{"formula": "La₅Ga₄SnSb₁₀", "sg": "P1, #1", "xc": "r²SCAN+rVV10", "La 5d partial density of states at the Fermi level per eV per La atom": 0.079, "La 4f partial density of states at the Fermi level per eV per La atom": 0.041, "Ga 4s partial density of states at the Fermi level per eV per Ga atom": 0.010, "Ga 4p partial density of states at the Fermi level per eV per Ga atom": 0.051, "Sn 5s partial density of states at the Fermi level per eV per Sn atom": 0.008, "Sn 5p partial density of states at the Fermi level per eV per Sn atom": 0.042}
{"formula": "Tb₃Ru₄Si₁₂", "sg": "Cmce, #64", "xc": "r2SCAN", "Tb 5d partial density of states at the Fermi level per eV per Tb atom": 0.31, "Ru 4d partial density of states at the Fermi level per eV per Ru atom": 0.31, "Si 3p partial density of states at the Fermi level per eV per Si atom": 0.11}